Calculated properties

Q: What does r2SCAN meta-GGA give for Sb replacing the dangling-bond Ge (backed by two Ge and one O) near HfO2 on Ge(001) (0.3 Å into the Ge from interface 2, the lower (001) face of Ge against HfO2) (remark: one site in one model; not checked against measurements)?
A: The passivation reaction energy (negative if exothermic) exchanging atoms with rhombohedral Sb and Ge (Fermi level at mid-gap of Ge) is -0.37 eV.